PBEsol predicts that Sc3Ti2GaCo6 [Immm] has a density of states within about 0.4 eV of the Fermi level of 0.637 states/eV per atom, a spin polarisation near the Fermi level of 19.04 %, a shear modulus (Hill average) of 61.84 GPa, a Young's modulus (Hill average) of 163.4 GPa, a highest zone-centre vibration of the computed cell of 326.2 cm⁻¹ and a largest spin moment on one atom of 0.448 μB.
HSE06 predicts that AuGaMg2Pt [C2/c] has a density of states within about 0.4 eV of the Fermi level of 0.258 states/eV per atom and a highest zone-centre vibration of the computed cell of 283.3 cm⁻¹.